First-principles data

1. clean Cu(111), Cl atom (in ClO2W; bonded to W) of reacted WO2Cl2 (split into ClO2W (on Cu) and Cl (on Cu)), coverage 1.14 per nm²: PBEsol ΔSCF on r2SCAN+rVV10 geometries (remark: not checked against measurements; other products may be lower) core-level Cl 2p3/2 binding-energy shift (relative to Cl bonded to W in gaseous WO2Cl2, after adding the adsorbate-free surface's work function) -2.97 eV
2. reaction of SiH2ClCH3 with H2 to form SiH3Cl and CH4 in the gas phase: ωB97X-D3(BJ) activation entropy at 298 K and 1 bar (from separated reactants, singlet path) -124.2 J/(mol K), zero-point contribution to the activation enthalpy (from separated reactants, singlet path) 13.5 kJ/mol